First-principles data

[DFT (r2SCAN)] MgCd₄Zn₂Te₇ (magnesium cadmium zinc telluride) (Imm2), substitutional Hg on the Zn site (site 1 of 2), 1 in every 4 substituted: substitution energy = 0.67 eV
[DFT (r2SCAN)] VMn2Co (Fm-3m), (110) surface, 6.0 Å film (remark: doubtful): E_surf = 2.17 J m-2
[hybrid DFT (HSE06)] NiSnBi, (11-20) film, about 8 Å thick (on the ordered crystal's own axes) (remark: doubtful): electronic DOS in a window of about ±0.2 eV centered on the Fermi energy = 0.307 states/eV per atom
[hybrid DFT (HSE06)] ordered Sn₀.₅Ge₀.₂₅Si₀.₂₅ (I4̄2d), (110)-oriented surface, hydrogen-terminated film, 8.6 Å thick: VBM depth below vacuum = 4.83 eV
[DFT (PBEsol)] HfPd2In (P4/mmm), neutral Hf-on-In antisite, 32-atom cell, from the pure elements: defect formation energy = 0.05 eV
[DFT (r2SCAN)] Ta-Pd compound Ta₄Pd (Fmmm), (001)-oriented surface, 11.1 Å slab: E_surf = 2.56 J m-2
[DFT (PBEsol)] B₃SnTa₄ (P6₃/mmc): electronic DOS in a window of about ±0.4 eV centered on the Fermi energy = 0.256 states/eV per atom
[DFT (r2SCAN)] ordered Sn₀.₁₈₇₅Ge₀.₆₈₇₅Si₀.₁₂₅ (P3m1), neutral Ge vacancy (site 6 of 11), 48-atom supercell: computed E_LUMO − E_HOMO = 0.000 eV